| Formula | Symmetry | Case | Theory | Result |
|---|---|---|---|---|
| tetragonal La2H5 | I41/amd | neutral Va_H (14-fold site), 28-atom simulation cell | DFT (PBEsol) | mean outward shift of the defect site's first shell of neighbours -0.023 Å; largest shift of a host atom 0.066 Å |
| rhombohedral LiSbTiSnO6 | R3 | - | DFT (PBE) | volume 12 Å³ per atom |